DFT results

Formula; Symmetry; Functional; Remark; Result
ZnGa14GeN16; Pmm2; r2SCANh; -; energy of formation -0.61 eV per atom
(001) Nb2O11W2 surface; C2/m; HSE06, as a correction to r2SCAN+rVV10; -; "ionisation energy by HSE06 9.88 eV; electron affinity by HSE06 at the most stable face 6.63 eV"
(100) BaFO4PZn surface; Pna21; r2SCAN; -; "semilocal electron affinity 0.41 eV; semilocal ionisation energy 5.22 eV"
Pr2S5Th; Pnma; r2SCAN+rVV10; 4f moments left out; net moment 0.00 μB per atom